Computed values

With r²SCAN, we obtain for the V_Pt⁰ defect (site 3 of 4) in Pt9Sn2Bi (P4/mmm) (24-atom supercell) a mean radial displacement of the defect's first coordination shell (positive outward) of -0.029 Å and a maximum atomic displacement in the host lattice of 0.149 Å. Calculations on the v_V⁰ defect in VTaO4 (I-4m2) (30-atom supercell) with r²SCAN yield a mean radial displacement of the defect's first coordination shell (positive outward) of 0.162 Å and a maximum atomic displacement in the host lattice of 0.274 Å. Calculations on the V_Ni⁰ defect in WNi2 (Immm) (27-atom supercell) with r²SCAN yield a mean radial displacement of the defect's first coordination shell (positive outward) of -0.015 Å and a maximum atomic displacement in the host lattice of 0.091 Å. Calculations on a neutral Se vacancy (site 10 of 10) in Hf2Zr2TiSe10 (P3m1) (45-atom cell) with r²SCAN+D3(BJ) yield a mean radial displacement of the defect's first coordination shell (positive outward) of 0.313 Å and a maximum atomic displacement in the host lattice of 0.338 Å. Calculations on the V_Br⁰ defect in CuFeCl3Br (P1) (24-atom supercell) with GGA-PBEsol yield a mean radial displacement of the defect's first coordination shell (positive outward) of 1.148 Å and a maximum atomic displacement in the host lattice of 1.542 Å. Calculations on a neutral Sc-on-Ag antisite in ScAgTe2 (R3m) (28-atom cell) with r²SCAN yield a mean radial displacement of the defect's first coordination shell (positive outward) of 0.009 Å and a maximum atomic displacement in the host lattice of 0.135 Å. With r²SCAN, we obtain for the V_Ag⁰ defect (next to 2 Ag and 10 Au) in Au7Ag5 (C2/m) (36-atom supercell) a mean radial displacement of the defect's first coordination shell (positive outward) of -0.049 Å and a maximum atomic displacement in the host lattice of 0.087 Å. With HSE, we obtain for a neutral Te vacancy (3-fold site) in Al2Te3 (I41md) (40-atom cell) a mean radial displacement of the defect's first coordination shell (positive outward) of -0.345 Å and a maximum atomic displacement in the host lattice of 0.621 Å.